DFT results

Y2ScAlO6 (P4/mmm) by mBJ -> hole mass (harmonic mean over directions) 1.191 m_e
montroydite (HgO) (Pnma) by GGA-PBE -> hole mass (harmonic mean over directions) 1.264 m_e
Th2PO2I (P4mm, tetragonal) by GGA-PBEsol -> hole mass (harmonic mean over directions) 0.340 m_e, shear modulus (Hill average) 42.88 GPa, Young's modulus (Hill average) 99.81 GPa, elastic constant C11 169.3 GPa, elastic constant C12 11.87 GPa
Hf3Zr3N4O6 (Cm), +2% uniaxial strain along [010] by r²SCAN (remark: doubtful) -> hole mass (harmonic mean over directions) 1.727 m_e